BiGeTe3 (Cmc2_1), temperature: 900, bands: hse06 by Boltzmann transport with scattering in proportion to the density of states (r2SCAN's bands fitted to HSE06's, with spin-orbit coupling) -> Seebeck coefficient S at 900 K and zero doping for a scattering rate proportional to the density of states -138 μV/K
TlGaTeS (Fmmm), temperature: 900, bands: hse06 by Boltzmann transport with scattering in proportion to the density of states (r2SCAN's bands fitted to HSE06's, with spin-orbit coupling) -> Seebeck coefficient S at 900 K and zero doping for a scattering rate proportional to the density of states -222 μV/K
Ca7Sn2Bi2 (R-3m), temperature: 900, bands: hse06 by Boltzmann transport with scattering in proportion to the density of states (r2SCAN's bands fitted to HSE06's, with spin-orbit coupling) -> Seebeck coefficient S at 900 K and zero doping for a scattering rate proportional to the density of states -432 μV/K
Bi3SbS6 (R-3m), temperature: 900, bands: hse06 by Boltzmann transport with scattering in proportion to the density of states (r2SCAN's bands fitted to HSE06's, without spin-orbit coupling) -> Seebeck coefficient S at 900 K and zero doping for a scattering rate proportional to the density of states -598 μV/K